alpha-Al2O3 (space group R-3c), Ca–F defect pair (CaAl–FO), charge +2, spin 1, about C1 symmetry, nucleus: Al with 6 O at 1.80 to 2.04 Å, 6.44 Å from the atom with the most spin by DD-PBE0 on HSE06 geometries (remark: the isotropic part lacks core polarization) => isotropic ²⁷Al hyperfine coupling a -8.36 MHz, axial ²⁷Al hyperfine coupling b (A∥ = a + 2b) -0.31 MHz
w-AlN, Ge–Hf defect pair (GeAl–HfAl), charge -1, spin 1/2, about Cs symmetry, nucleus: Al with 4 N at 1.87 to 1.90 Å, 3.01 Å from the atom with the most spin, mean of 2 alike by DD-PBE0 on HSE06 geometries (remark: the isotropic part lacks core polarization) => isotropic ²⁷Al hyperfine coupling a 4.91 MHz, axial ²⁷Al hyperfine coupling b (A∥ = a + 2b) 1.23 MHz